Computed values

r2SCAN gives ScZr2Pd [I4/mmm, #139] an imaginary part of the interband dielectric function at 0.5 eV of 71, an imaginary part of the interband dielectric function at 0.75 eV of 53, an imaginary part of the interband dielectric function at 1 eV of 38, an imaginary part of the interband dielectric function at 1.25 eV of 34, an imaginary part of the interband dielectric function at 1.5 eV of 34 and an imaginary part of the interband dielectric function at 2 eV of 18. r2SCAN+rVV10 gives CaFeB [P4/nmm] an imaginary part of the interband dielectric function at 0.5 eV of 36, an imaginary part of the interband dielectric function at 0.75 eV of 21, an imaginary part of the interband dielectric function at 1 eV of 23, an imaginary part of the interband dielectric function at 1.25 eV of 17, an imaginary part of the interband dielectric function at 1.5 eV of 11 and an imaginary part of the interband dielectric function at 2 eV of 7.7. r2SCAN+rVV10 predicts that BaZr4Se8 [R-3m, #166] has an imaginary part of the interband dielectric function at 0.5 eV of 2.4, an imaginary part of the interband dielectric function at 0.75 eV of 0.45, an imaginary part of the interband dielectric function at 1 eV of 0.11, an imaginary part of the interband dielectric function at 1.25 eV of 0.04, an imaginary part of the interband dielectric function at 1.5 eV of 0.11 and an imaginary part of the interband dielectric function at 2 eV of 5.3. r2SCAN gives Zr5FePt2 [Pbam, #55] an imaginary part of the interband dielectric function at 0.5 eV of 70, an imaginary part of the interband dielectric function at 0.75 eV of 48, an imaginary part of the interband dielectric function at 1 eV of 36, an imaginary part of the interband dielectric function at 1.25 eV of 29, an imaginary part of the interband dielectric function at 1.5 eV of 27 and an imaginary part of the interband dielectric function at 2 eV of 22.